First-principles data

AlCl* → Al* + Cl* on Rh(111)
functional: rev-vdW-DF2
remark: this method puts whole depositions too far uphill
ΔE_rxn (species adsorbed separately): 0.51 eV

a-GaZnO (Ga:Zn = 1:2), O atom (bonded to 4 Zn; 3.82 Å from the defect) at an O vacancy holding two H (charge +2; as one H on metal and a hydroxyl; the missing O was bonded to 2 Ga and 1 Zn; nearest metals Ga at 1.8 Å, Ga at 1.9 Å, Zn at 2.3 Å, Zn at 2.7 Å and Zn at 3.6 Å)
functional: HSE06 on r2SCAN geometries
remark: such values missed their lab check; a learned potential made the glass; the sign means little, as η is near 1
C_Q(¹⁷O): -2.89 MHz

α-cristobalite SiO2(101) with 4.9 single silanols per nm², Hf atom (in C7H12HfN; bonded to H, N and 5 C, and to O of the surface) of the adsorbed product of the step O-Hf(C5H5)(NMe2)2* + H2 → O-HfH(C5H5)(NMe2)* + HNMe2 (earlier: HfCp(NMe2)3 binds at O-H and loses NMe2 as HNMe2), coverage 0.61 per nm²
functional: r2SCAN+rVV10
remark: the product may have lower forms
internuclear distance of the hafnium-hydrogen bond: 1.83 Å
internuclear distance of the hafnium-nitrogen bond: 2.06 Å
minimum Hf–C bond length: 2.47 Å
longest Hf–C bond length: 2.52 Å
bond length between adsorbate Hf and surface O: 1.94 Å
Δz above the uppermost heavy atom of the adsorbate-free surface: 1.5 Å

decomposition of adsorbed C6H6 to an adsorbed CCHCHCHCHCH ring and an adsorbed hydrogen atom on Co(0001)
functional: optB88-vdW//rev-vdW-DF2
remark: the same calculation in rev-vdW-DF2 missed its lab check
Ea from the adsorbed reactant: 1.06 eV
ETS − E(gas-phase reactant): -0.36 eV